| formula | space group | case | functional | remark | result |
|---|---|---|---|---|---|
| In2O3 | Ia-3, cubic | diffusion of the Ti_In-V_In complex, bixbyite, doubly negative | HSE06 | The lowest form's or the saddle's largest moves, in the smaller cell and then in HSE06, add up to over 0.8 Å, so HSE06's value is less sure | energy barrier for three-dimensional migration 2.59 eV; highest saddle-point energy for solute jumps 2.57 eV |
| Sn2Sr3O7 | Cmcm, orthorhombic | diffusion of interstitial oxygen, path: the easiest | HSE06 on a learned potential's paths | - | activation barrier for hopping 1.57 eV |
| CaF2 | Fm-3m | Ru migration by the interstitial mechanism, fluorite-type, charge +1, unpaired electrons: 3 | HSE06 | 1 of the search's elastic bands or relaxations gave no result, which could hide a lower path; r2SCAN's barrier changed by -0.36 eV from the smaller supercell to the larger, so it may not be converged in the cell's size | energy barrier for three-dimensional migration 2.56 eV |
| MgO | - | vacancy-mediated magnesium self-diffusion, rock-salt, doubly negative | r²SCAN | not checked against measurements | migration barrier for a nearest-neighbor hop of 2.97 Å 2.07 eV |
| Si3N4 | - | diffusion of interstitial oxygen, β-phase, net charge 0 | RPA+ on HSE06's orbitals | this method missed its lab check | diffusion barrier along [0 0 1] 1.25 eV |
| AlN | - | diffusion of the Y_Al-V_Al complex, wurtzite, triply negative | HSE06 | this method missed its lab check | activation energy for migration in the (0 0 1) plane 2.88 eV |
| Zn2GeSiN4 | I-4, tetragonal | vacancy-mediated zinc self-diffusion, ion charge: 2, path: the easiest | r2SCAN on a learned potential's paths | - | activation barrier for hopping 1.26 eV |
| HfO2 | - | Fe migration by the interstitial mechanism, monoclinic, charge 0, unpaired electrons: 2 | RPA+ on r2SCAN's orbitals | this method missed its lab check | activation energy for migration in the (1 0 0) plane 2.59 eV |
| KLiTe | P4/nmm | Li migration by the interstitial mechanism, charge: 1, path: the easiest | HSE06 on a learned potential's paths | - | activation barrier for hopping 0.30 eV |
| SiO2 | P3_221, trigonal | diffusion of interstitial sulfur, α-quartz, doubly negative | r²SCAN | - | migration energy barrier along the [0 0 1] direction 0.46 eV; upper-bound migration barrier for 3D percolation 0.57 eV |
| GaSb | F-43m, cubic | diffusion of interstitial nitrogen, zinc-blende, net charge 0, unpaired electrons: 1 | HSE06 | The search reached its limit of time before it had tried every likely hop, so a lower path is likelier than usual; The final single points moved r2SCAN's barrier by +0.23 eV, so it depends on the k-points, or on which electronic state a run finds | energy barrier for three-dimensional migration 0.72 eV |
| Ga2O3 | - | Mg migration by the interstitial mechanism, β-phase, charge +2 | RPA+ on r2SCAN's orbitals | this method missed its lab check | diffusion barrier along [0 1 0] 0.67 eV |
| Y2O3 | Ia-3 | Cl migration by the interstitial mechanism, bixbyite, charge +1 | r²SCAN | - | energy barrier for three-dimensional migration 1.58 eV |
| BN | - | diffusion of interstitial gold, zinc-blende, singly positive | RPA+ on HSE06's orbitals | HSE06's own value at that k-point differs by 0.58 eV from that with the cell's usual sampling, so the defect's levels disperse or its state differs; this method missed its lab check | migration barrier in all three dimensions 3.54 eV |
| CoSi2 | Fm-3m, cubic | diffusion of the Ga_Co-V_Co complex, fluorite-type | r²SCAN | - | energy barrier for three-dimensional migration 3.34 eV; highest saddle-point energy for solute jumps 3.12 eV |
| NiSi | Pnma, orthorhombic | diffusion of the Pt_Ni-V_Ni complex, orthorhombic | r²SCAN | - | migration energy barrier along the [0 1 0] direction 2.58 eV; highest saddle-point energy for solute jumps 2.49 eV; upper-bound migration barrier for 3D percolation 2.60 eV |
| SiC | - | diffusion of the N_C-V_C complex, 3C, doubly positive, unpaired electrons: 1 | CCSD(T) embedded in RPA+ | HSE06's own value at that k-point differs by 0.34 eV from that with the cell's usual sampling, so the defect's levels disperse or its state differs; The program warned of lost_moment; The region's orbitals weren't clearly set apart from the rest in both structures, so the two regions may not be alike; this method missed its lab check | migration barrier in all three dimensions 4.43 eV |
| BAs | - | diffusion of interstitial tin, zinc-blende, doubly positive | HSE06 | r2SCAN's barrier changed by +1.13 eV from the smaller supercell to the larger, so it may not be converged in the cell's size; In r2SCAN the search met a form with two or more host atoms on other elements' sites, 2.9 eV under the path's top; this method missed its lab check | migration barrier in all three dimensions 3.10 eV |
| ZnSe | F-43m, cubic | diffusion of the Cd_Zn-V_Zn complex, zinc-blende, doubly negative | HSE06 | - | energy barrier for three-dimensional migration 1.36 eV; highest saddle-point energy for solute jumps 0.89 eV |
| InP | - | diffusion of interstitial lithium, zinc-blende, singly positive | r²SCAN | - | migration barrier in all three dimensions 0.62 eV |
| CdTe | - | diffusion of interstitial carbon, zinc-blende, net charge 0, unpaired electrons: 2 | RPA+ on r2SCAN's orbitals | If the spin changes on the way, to 0 unpaired electrons, the barrier in r2SCAN could be as low as 0.78 eV; If the spin changes on the way, to 0 unpaired electrons, the barrier in HSE06 could be as low as 0.80 eV; this method missed its lab check | migration barrier in all three dimensions 0.98 eV |
| Al2O3 | C2/m | Ca migration by the vacancy mechanism, θ-phase, on Al's site, paired with a vacancy of Al, charge -4 | HSE06 | r2SCAN's barrier changed by +0.33 eV from the smaller supercell to the larger, so it may not be converged in the cell's size | migration energy barrier along the [0 1 0] direction 3.05 eV; highest saddle-point energy for solute jumps 2.29 eV |
| BeO | P63mc | La migration by the interstitial mechanism, wurtzite, charge +3 | HSE06 | - | energy barrier for three-dimensional migration 2.95 eV |
| SnO2 | P4_2/mnm, tetragonal | diffusion of the In_Sn-V_Sn complex, rutile, net charge -5 | r²SCAN | r2SCAN's barrier changed by -0.46 eV from the smaller supercell to the larger, so it may not be converged in the cell's size; The guest and the vacancy have formal charges of one sign, so they may repel, and be kept together only by the definition | energy barrier for three-dimensional migration 2.21 eV; highest saddle-point energy for solute jumps 2.00 eV |
| ZnTe | - | diffusion of interstitial chlorine, zinc-blende, singly negative | RPA+ on r2SCAN's orbitals | this method missed its lab check | migration barrier in all three dimensions 1.05 eV |
| GaP | F-43m, cubic | diffusion of the Al_Ga-V_Ga complex, zinc-blende, triply negative | HSE06 | - | energy barrier for three-dimensional migration 2.09 eV; highest saddle-point energy for solute jumps 1.88 eV |
| PbSeO3 | P21/m | Pb migration by the interstitial mechanism, charge: 2, path: the easiest | r2SCAN on a learned potential's paths | - | activation barrier for hopping 0.79 eV |
| Cu2O | Pn-3m | Ni migration by the interstitial mechanism, cuprite, charge +1, unpaired electrons: 1 | r²SCAN | - | energy barrier for three-dimensional migration 0.57 eV |
| ZnS | - | diffusion of interstitial magnesium, zinc-blende, doubly positive | RPA+ on HSE06's orbitals | this method missed its lab check | migration barrier in all three dimensions 0.97 eV |
| TiSi2 | Fddd, orthorhombic | diffusion of the As_Si-V_Si complex, C54 | r²SCAN | - | migration energy barrier along the [3 -1 0] direction 0.84 eV; highest saddle-point energy for solute jumps 0.83 eV; upper-bound migration barrier for 3D percolation 0.94 eV |
| TiSrO3 | - | diffusion of interstitial gallium, tetragonal, triply positive | r²SCAN | this method missed its lab check | migration barrier in all three dimensions 0.33 eV |
| Si | - | Ti migration by the interstitial mechanism, diamond-cubic, charge +1, unpaired electrons: 3 | RPA+ on r2SCAN's orbitals | - | migration barrier in all three dimensions 1.99 eV |